Simulation summary

Task: estimate the r2SCAN result for SnAgSrBa [F$\bar{4}$3m].
Answer: V/N 34.0 A^3/atom

Q: What does r2SCAN+U+rVV10 give for Rb2VCl4 [I4/mmm]?
A: The V/N is 28.0 A^3/atom.

Q: What does r2SCAN give for HfCoTlS$_3$ [P2$_1$/m]?
A: The V/N is 22.3 A^3/atom.

Task: estimate the r2SCAN result for Ti2MoNi [Fm-3m].
Answer: V/N 14.4 A^3/atom

Task: estimate the r2SCAN+U+rVV10 result for CrMnI$_4$ [C2/m].
Answer: V/N 33.4 A^3/atom

Task: estimate the r2SCAN result for InBi$_2$TlO$_6$ [R3].
Answer: V/N 15.0 A^3/atom

Q: What does r2SCAN give for Ag$_2$Mg$_6$Y [P4/mmm]?
A: The V/N is 22.3 A^3/atom.

Task: estimate the r2SCAN+rVV10 result for TlK$_2$As [Pbcm].
Answer: V/N 32.2 A^3/atom